r²SCAN gives Mg4AlSn (P4/mmm) a N(E) within ~0.2 eV of EF of 0.336 states/eV per atom.

r2SCAN+rVV10 predicts that manganese ditelluride (P-3m1) has a N(E) within ~0.2 eV of EF of 0.396 states/eV per atom, a mean carrier speed at the Fermi energy of 6.263 10⁵ m/s, a spin polarisation in the vicinity of the Fermi level of 66.76 %, a modulus of rigidity (Hill average) of 13.56 GPa, a polycrystalline Young's modulus (Hill) of 36.04 GPa and a single-crystal elastic constant C11 of 74.43 GPa.

r²SCAN gives the (100) surface of MnRu3 (Pmmn) (8.3 Å film) (remark: doubtful) a N(E) within ~0.2 eV of EF of 0.775 states/eV per atom, a spin polarisation in the vicinity of the Fermi level of 10.11 % and a maximum local spin moment of 3.891 μ_B.

r2SCAN+D3(BJ) gives a sheet of MoReS3Se (P2/m) (1-layer) a N(E) within ~0.2 eV of EF of 0.502 states/eV per atom.

r²SCAN gives the (001) surface of Ta2WGe6 (C222) (13.4 Å film) a N(E) within ~0.2 eV of EF of 0.520 states/eV per atom.

TASK predicts that TaFe2Pt (100) (I-4m2) (3.7 Å thin film) has a N(E) within ~0.2 eV of EF of 0.638 states/eV per atom, a spin polarisation in the vicinity of the Fermi level of -41.37 % and a maximum local spin moment of 3.225 μ_B.

SCAN+rVV10 gives a (10-11) film of MgSnP (≈8-Å-thick layer with the outermost Sn substituted by Pb, indices in the ordered crystal's lattice basis) a N(E) within ~0.2 eV of EF of 0.494 states/eV per atom.

HSE gives the (001) surface of MnAlSi (P4/nmm) (11.4 Å film) a N(E) within ~0.2 eV of EF of 0.267 states/eV per atom, a spin polarisation in the vicinity of the Fermi level of -6.36 % and a maximum local spin moment of 3.359 μ_B.

LDA gives Mn2AsSb (11-20) (P-6m2) (7.5 Å thin film) a N(E) within ~0.2 eV of EF of 0.706 states/eV per atom, a spin polarisation in the vicinity of the Fermi level of -14.23 % and a maximum local spin moment of 3.307 μ_B.

PBEsol+SOC gives YFeGe (I4/mmm) a N(E) within ~0.2 eV of EF of 0.500 states/eV per atom, a maximum local spin moment of 0.333 μ_B and a maximum absolute local orbital moment of 0.018 μ_B.

HSE gives AgCu2Al2 (100) (P4/mbm) (7.1 Å thin film) a N(E) within ~0.2 eV of EF of 0.185 states/eV per atom.

GGA-PBEsol predicts that the (10-10) surface of Ti3Nb3GeSi2 (P-62m) (5.9 Å film) has a N(E) within ~0.2 eV of EF of 1.244 states/eV per atom.

TM gives TiTaW4 (100) (Cmmm) (8.9 Å thin film) (remark: doubtful) a N(E) within ~0.2 eV of EF of 0.797 states/eV per atom.

PBEsol+SOC gives the (001) surface of ErCoSi2 (Cmcm) (3.9 Å film) a N(E) within ~0.2 eV of EF of 2.356 states/eV per atom, a maximum local spin moment of 2.287 μ_B and a maximum absolute local orbital moment of 3.292 μ_B.

GGA-PBEsol gives W5Mo4 (I4/mmm) a N(E) within ~0.2 eV of EF of 0.530 states/eV per atom.

GGA-PBEsol gives Pd4Ge (100) (Cmmm) (8.0 Å thin film) a N(E) within ~0.2 eV of EF of 0.426 states/eV per atom.